Calculated properties

Li6UO6 (R-3m), (10-11) surface, 15.5 Å film by hybrid DFT (HSE06) → mean nearest-neighbor separation 1.933 Å, distance between the top and bottom atomic planes of the slab 13.69 Å, minimum atomic pair distance r_min 1.876 Å
Ca2PbSnO6 (P21/c), (010) facet, 5.8 Å thick by hybrid DFT (HSE06) → mean nearest-neighbor separation 2.062 Å, distance between the top and bottom atomic planes of the slab 4.873 Å, minimum atomic pair distance r_min 1.943 Å
1T-vanadium(II) bromide, isolated sheet, layer count 4 by HSE06+D3 (remark: not the ground state) → mean nearest-neighbor separation 2.645 Å, thickness d from the bottommost to the topmost atom 21.88 Å, average spacing between adjacent layers 6.316 Å
NiSe2 (I41/amd), (110) surface, 9.7 Å film by DFT (r2SCAN) → mean nearest-neighbor separation 2.345 Å, distance between the top and bottom atomic planes of the slab 8.799 Å, minimum atomic pair distance r_min 2.318 Å
MnBiO4 (I41/amd), (110) surface, 7.7 Å film by DFT (r2SCAN) → mean nearest-neighbor separation 1.794 Å, distance between the top and bottom atomic planes of the slab 6.892 Å, minimum atomic pair distance r_min 1.629 Å
HfGa2 (Cmmm), (010) surface, 12.7 Å film by DFT (r2SCAN) → mean nearest-neighbor separation 2.763 Å, distance between the top and bottom atomic planes of the slab 10.83 Å, minimum atomic pair distance r_min 2.718 Å
LaCoNiP2 (I-4m2), (100) facet, 5.7 Å thick by DFT (r2SCAN) → mean nearest-neighbor separation 2.314 Å, distance between the top and bottom atomic planes of the slab 4.296 Å, minimum atomic pair distance r_min 2.099 Å
TlTaSe3 (Pnma), (010) facet, 7.2 Å thick by hybrid DFT (HSE06) → mean nearest-neighbor separation 2.516 Å, distance between the top and bottom atomic planes of the slab 6.920 Å, minimum atomic pair distance r_min 2.342 Å
YWO4 (C2/c), (010) facet, 5.5 Å thick by DFT (r2SCAN) → mean nearest-neighbor separation 1.933 Å, distance between the top and bottom atomic planes of the slab 4.513 Å
Sc5Sb4S (I4/mmm), (001) facet, 14.2 Å thick by DFT (r2SCAN) → mean nearest-neighbor separation 2.777 Å, distance between the top and bottom atomic planes of the slab 11.60 Å, minimum atomic pair distance r_min 2.645 Å
Pt2Cu (Pnma), (100) surface, 7.6 Å film by DFT (r2SCAN) → mean nearest-neighbor separation 2.602 Å, distance between the top and bottom atomic planes of the slab 5.660 Å, minimum atomic pair distance r_min 2.530 Å
K2Pb2AsSb (P3m1), (11-20) facet, 4.4 Å thick by hybrid DFT (HSE06) → mean nearest-neighbor separation 2.960 Å, distance between the top and bottom atomic planes of the slab 5.199 Å, minimum atomic pair distance r_min 2.671 Å
ZrTiPd (I4mm), (110) facet, 11.2 Å thick by DFT (r2SCAN) → mean nearest-neighbor separation 2.691 Å, distance between the top and bottom atomic planes of the slab 8.934 Å, minimum atomic pair distance r_min 2.539 Å
NiNbO4 (C2/m), (100) facet, 11.4 Å thick by DFT (r2SCAN) → mean nearest-neighbor separation 1.873 Å, distance between the top and bottom atomic planes of the slab 10.04 Å, minimum atomic pair distance r_min 1.776 Å
Mo2As3 (P21/m), (001) surface, 8.6 Å film by DFT (r2SCAN) → mean nearest-neighbor separation 2.472 Å, distance between the top and bottom atomic planes of the slab 8.068 Å, minimum atomic pair distance r_min 2.428 Å
rock-salt neptunium monotelluride, (110) facet, 12.9 Å thick by DFT-PBEsol → mean nearest-neighbor separation 3.032 Å, distance between the top and bottom atomic planes of the slab 11.28 Å, minimum atomic pair distance r_min 2.975 Å
Mg3La4Ge (P4/mmm), (110) facet, 5.6 Å thick by DFT (r2SCAN) → mean nearest-neighbor separation 3.181 Å, distance between the top and bottom atomic planes of the slab 3.773 Å, minimum atomic pair distance r_min 3.063 Å
CrGaSe3 (P21/m), isolated sheet, layer count 2 by r2SCAN+rVV10 → mean nearest-neighbor separation 2.419 Å, thickness d from the bottommost to the topmost atom 17.22 Å, average spacing between adjacent layers 10.02 Å
trigonal barium disilicide (P-3m1), (11-20) facet, 10.1 Å thick by DFT (r2SCAN) → mean nearest-neighbor separation 2.735 Å, distance between the top and bottom atomic planes of the slab 8.861 Å, minimum atomic pair distance r_min 2.359 Å
PtSbSe (P3m1), (11-20) surface, 3.9 Å film by DFT (r2SCAN) → mean nearest-neighbor separation 2.517 Å, distance between the top and bottom atomic planes of the slab 2.252 Å, minimum atomic pair distance r_min 2.489 Å
Co4PdNi (P-6m2), (11-20) facet, 7.6 Å thick by DFT-PBEsol → mean nearest-neighbor separation 2.382 Å, distance between the top and bottom atomic planes of the slab 6.965 Å, minimum atomic pair distance r_min 2.338 Å
HfTiS2Se2 (P2/m), isolated sheet, layer count 2 by r2SCAN+D3(BJ) → mean nearest-neighbor separation 2.503 Å, thickness d from the bottommost to the topmost atom 9.219 Å, average spacing between adjacent layers 6.012 Å
Bi2Se2Te (R3m), isolated sheet, 1 ML by HSE06+D3 → mean nearest-neighbor separation 2.960 Å, thickness d from the bottommost to the topmost atom 7.081 Å, cell length a 4.201 Å
ScPdSi (P-6m2), (11-20) facet, 4.2 Å thick by DFT (r2SCAN) → mean nearest-neighbor separation 2.531 Å, distance between the top and bottom atomic planes of the slab 2.167 Å, minimum atomic pair distance r_min 2.457 Å